## rhombohedral Ba3P2S8 [R-3m]
HSE results
theoretical minimum vertical band gap: 2.759 eV